First-principles data

Crystal	System	Theory	Remark	²H C_Q [MHz]	Asymmetry parameter η of the electric field gradient tensor
amorphous InGaZnO4 (a-InGaZnO4)	H atom (of a hydroxyl; nearest O at 0.974 and 2.32 Å; its O has Zn at 2.08 Å (which has 4 O), Ga at 2.13 Å (5 O), In at 2.18 Å (5 O)) at interstitial H (charge +1; as a hydroxyl; nearest metals Zn at 2.5 Å, Ga at 2.5 Å, In at 2.6 Å, In at 3.4 Å and In at 3.4 Å)	LAK on r²SCAN geometries	such values missed their lab check, which had only other elements; a learned potential made the glass	0.276	0.06